Computed values

K2NaCrF6 (Fm-3m), (110) surface, 11.7 Å film by N12 -> ionization energy 4.75 eV
rhombohedral BiLuO₃ (R3c, No. 161), (11-20) slab, slab thickness = 11.8 Å by r²SCAN+D4 -> ionization energy 5.86 eV